We ran r2SCAN on Sc4CoNi2Pd in No. 166 and found that its resistivity times mean free path along worst axis is 38.0 ×10⁻¹⁶ Ω m².
We ran r2SCAN on MnIr2 in No. 62 and found that its resistivity times mean free path along worst axis is 26.7 ×10⁻¹⁶ Ω m².